{"compound": "oxygen vacancy (V_O) in amorphous indium germanium oxide with In:Ge = 5:1", "system": "average of 9 O sites with 4 nearest-neighbor In", "method": "HSE", "remark": "a learned potential made the glass; probably too shallow; leaves out levels buried in the valence band; some of its traps are shallow in r2SCAN, and may ionise in a larger cell", "filled KS defect level referenced to the conduction-band minimum, charge 0 [eV]": -0.80}
{"compound": "V_O containing one H in amorphous In_3Sn_1Zn_2O_x", "system": "site-averaged", "method": "r²SCAN", "remark": "a learned potential made the glass; not checked against measurements; leaves out levels buried in the valence band, so may be too shallow; some of its traps are shallow in r2SCAN, and may ionise in a larger cell", "filled KS defect level referenced to the conduction-band minimum, charge -1 [eV]": 0.08}